First-principles data

Crystal	Case	Method	Center-to-ligand Be-I separation [Å]	θ(I–Be–I) [°]
gaseous BeI2	name: beryllium diiodide	ωB97X-D3(BJ)	2.156	180